Computed values

Q: What does harmonic transition-state theory on r2SCAN+rVV10//rev-vdW-DF2 give for the reaction CH3CH(CH3)OH* → CH3CH(CH2)OH* + H* on Rh(111) precovered with 1.9 (EtCp) per nm² (1.57 nm² cell) (remark: the same calculation in rev-vdW-DF2 missed its lab check on clean surfaces' barriers; any barrier to entering the layer is left out; the slab's lower magnetic state isn't used; may be too fast, as any rise to the separated fragments isn't counted)?
A: The log10 of the reaction probability per collision from the gas (300 °C, if the layer doesn't block it) is -2.6.

Q: What does harmonic transition-state theory on optB88-vdW//rev-vdW-DF2 give for the reaction Mo(PhMe)2* → Mo(cyclo[C(CH2)CHCHCHCHCH])(PhMe)* + H* on Mo(110) precovered with 9.1 H per nm² (A = 1.75 nm²) (remark: the same calculation in rev-vdW-DF2 missed its lab check on clean surfaces' barriers; any barrier to entering the layer is left out; may be too fast, as any rise to the separated fragments isn't counted)?
A: The log10 of the reaction probability per collision from the gas (300 °C, if the layer doesn't block it) is 0.0.

Task: estimate the harmonic transition-state theory on rev-vdW-DF2 result for the reaction Ru(Me-amd)2(CO)2* → Ru(Me-amd)2(CO)* + CO* on Ru(0001) precovered with 5.0 CH3 per nm² (1.59 nm² cell, Me-amd: N,N'-dimethylacetamidinate) (remark: this method missed its lab check on clean surfaces' barriers; any barrier to entering the layer is left out; may be too fast, as any rise to the separated fragments isn't counted).
Answer: log10 of the reaction probability per collision from the gas (300 °C, if the layer doesn't block it) 0.0